Task: estimate the r²SCAN+rVV10 result for rhombohedral AlSe (R3m).
Answer: formation energy -0.82 eV/atom